Simulation summary

formula	space group	system	method	remark	result
SnInCu	F-43m, no. 216	(110) facet, 4.5-Å-thick slab	hybrid DFT (HSE06)	doubtful: it includes the strain energy of another functional's geometry	surface energy 0.62 J/m2
TiHf3Se6Te2	P2/m, no. 10	-	HSE12s	-	density of states within about 0.4 eV of the Fermi level 0.144 states/eV per atom
BiAu4Pd4	I4/mmm, no. 139	(100) facet, 8.7-Å-thick slab	vdW-DF-C09	-	work function 4.75 eV
NbAu2Ag	P4/mmm	(110) surface, 4.1 Å film	DFT-PBEsol	-	work function 4.54 eV